DFT results

r²SCAN run on Ca4Ag3Sn (R-3m), (11-20) face, Ca4Ag3Sn termination above Ca4Ag3Sn finished: surface energy = 0.7 J/m2
r²SCAN run on CaMnGe (P4/nmm), (001) face, Ca termination above Ge finished: surface energy = 0.5 J/m2
r²SCAN+rVV10 run on Ba4AuGa (P4/mmm), (101) face, 2 Ba termination above AuGa finished: surface energy = 0.7 J/m2
r²SCAN+rVV10 run on SrCd2As2 (P-3m1), (10-11) face, Cd termination above As finished: surface energy = 0.6 J/m2
r²SCAN run on TiW4B6 (Cmmm), (010) face, B termination above W, W, B and B finished: surface energy = 2.7 J/m2
r²SCAN run on Ba2Ca(BO3)2 (C2/m), (20-1) face, BO termination above Ba finished: surface energy = 0.8 J/m2
r²SCAN run on Ba2ZnB6O12 (P-1), (-113) surface, ending in O over O and O finished: surface energy = 0.5 J/m2
r²SCAN run on SrMg2Pd (Cmcm), (001) surface, ending in Mg over SrPd finished: surface energy = 0.8 J/m2
r²SCAN run on Sr2CoScAsO3 (P4/nmm), (001) face, O termination above Sr finished: surface energy = 0.9 J/m2
r²SCAN run on Sc4Pt3Zn (R-3m), (0001) face, half a layer of Zn termination above Sc finished: surface energy = 1.4 J/m2
r²SCAN run on Y3GaS6 (Cmc21), (010) surface, ending in 2 S over S finished: surface energy = 0.9 J/m2
r²SCAN run on NaN3 (R-3m), (10-14) surface, ending in N over NaN finished: surface energy = 0.4 J/m2
r²SCAN+rVV10 run on CrAsS4 (C2/m), (100) face, 2 S termination above CrAs finished: surface energy = 0.2 J/m2
r²SCAN run on MgNi2O3(O2) (Cmcm), (001) surface, ending in O over Ni finished: surface energy = 1.0 J/m2
r²SCAN+rVV10 run on ordered Sc2Te2.5Se0.5 (C2/m), (20-1) face, half a layer of Te termination above 2 Sc finished: surface energy = 0.6 J/m2
r²SCAN run on Chevrel phase YbMo6Se8, (10-11) face, half a layer of Yb termination above Se finished: surface energy = 0.4 J/m2